PBEsol run on SrCaC2H4O6Cl2 (space group Cm, monoclinic) finished: mean interatomic distance between calcium and its 6 nearest neighbouring atoms = 2.469 angstrom, mean interatomic distance between strontium and its 6 nearest neighbouring atoms = 2.571 angstrom
PBE run on ordered AlP0.5As0.5 (space group R-3m, rhombohedral) finished: a = 3.637 angstrom, c = 18.27 angstrom
PBE run on TiNbO4 (100) (space group Cmmm, orthorhombic), 13.2 Å thick finished: work function = 4.92 eV
PBE run on zinc blende ZnS (110), 9.6 Å thick finished: surface energy γ = 0.42 J m-2
r2SCAN run on L10 NiPt (space group P4/mmm), (101) surface, 4.3 Å film (remark: doubtful: it includes the strain energy of another functional's geometry) finished: surface energy γ = 1.87 J m-2
GFN1-xTB (tight binding) run on Si3CGe2 (space group P3m1, trigonal), point defect P_C, (0001) biaxial strain ε∥ = +2.25% (ordered-cell indexing), 1 of 4 sublattice sites finished: electronic density of states near the Fermi level (within about 0.4 eV) = 0.163 states/eV per atom
LDA run on ordered Ta0.5Nb0.5C (space group P4/mmm, tetragonal) finished: electronic density of states near the Fermi level (within about 0.4 eV) = 0.324 states/eV per atom, enthalpy of mixing ΔH_mix from the Fm-3m end members TaC and NbC = -3.135 meV atom⁻¹
PBE run on B2 caesium hydride (110), 21.8 Å thick finished: EA = 0.77 eV
PBE run on GeSb2Se2Te2, neutral Ge vacancy in a sheet, 28-atom cell (remark: doubtful) finished: EA = 5.04 eV
vdW-DF-C09 run on Si2CGe (100) (space group Pmn21, orthorhombic), 12.4 Å thick (remark: doubtful: it includes the strain energy of another functional's geometry) finished: surface energy γ = 1.59 J m-2
r²SCAN+D3(BJ) run on ordered Sn0.5Ge0.5Se2 (space group P-3m1, trigonal), point defect Ga_Ge, 1/4 substitution (remark: doubtful) finished: electronic density of states near the Fermi level (within about 0.4 eV) = 0.243 states/eV per atom
r²SCAN+rVV10 run on Li3AlGa2S3Se3 (space group Cm, monoclinic), neutral point defect V_Li (site 2 of 2), 36-atom cell, μi = μi(pure element) finished: formation energy = 2.81 eV
PET-OMAD-S (machine-learned potential) run on In2AlP3 (space group Cc), (010) surface, 18.2 Å film finished: surface energy γ = 0.83 J m-2
PBEsol run on ordered Ga0.25In0.75N (space group P3m1, trigonal), point defect C_N (site 3 of 4), with 25% carbon (remark: doubtful) finished: total spin moment per cell = 0.193 μ_B, largest local magnetic moment (spin contribution) = 0.109 μ_B
PBEsol run on CoNiGeSi3 (space group R3m), (11-20) surface, 3.8 Å film finished: work function = 4.68 eV
PBEsol run on Ti2RuAl (space group P4/mmm, tetragonal) finished: c13 = 141.9 GPa, c33 = 180.4 GPa, c44 = 76.77 GPa, νH = 0.349, polycrystalline P-wave velocity = 6.104 km s⁻¹, S-wave velocity of the polycrystalline material = 2.941 km s⁻¹